DFT results

1. wurtzite aluminum nitride in P6_3mc, Be dopant on an Al site neighboring a Zn dopant on an Al site (Be_Al–Zn_Al), charge -1, spin 1/2, about Cs symmetry: PBEsol on HSE06 geometries total aluminum spin population 0.03 electrons, total beryllium spin population 0.00 electrons, total nitrogen spin population 0.91 electrons, total zinc spin population 0.06 electrons
2. corundum (alumina), Ga dopant on an Al site neighboring a La dopant on an Al site (Ga_Al–La_Al), charge -1, spin 1/2, about C1 symmetry: PBEsol on HSE06 geometries (remark: this charge is never the stable one) total aluminum spin population 0.05 electrons, total gallium spin population 0.39 electrons, total lanthanum spin population 0.01 electrons, total oxygen spin population 0.55 electrons